amorphous Ga-Zn oxide (Ga:Zn = 5:1), Ga atom (bonded to 4 O; 2.84 Å from the defect) at an O vacancy holding two H (charge +2; as one H on metal and a hydroxyl; the missing O was bonded to 3 Ga; nearest metals Ga at 1.6 Å, Ga at 2.6 Å, Ga at 3.0 Å, Ga at 3.3 Å and Ga at 3.3 Å) by r²SCAN (remark: such values missed their lab check; a learned potential made the glass) → quadrupole coupling C_Q of ⁷¹Ga -19.3 MHz, field-gradient asymmetry η 0.63
a-In–Ga–Zn–O with cation ratio In:Ga:Zn = 2:3:1, Ga atom (bonded to 4 O; 3.42 Å from the defect) at interstitial H (charge -1; as a hydroxyl; nearest metals Ga at 2.5 Å, In at 2.6 Å, In at 2.7 Å, In at 3.0 Å and In at 3.2 Å) by LAK on r²SCAN geometries (remark: such values missed their lab check; a learned potential made the glass; it may ionize in a larger cell; metals trap two of the electrons, and in HSE06 such forms are almost never as stable as charge +1) → quadrupole coupling C_Q of ⁷¹Ga 14.7 MHz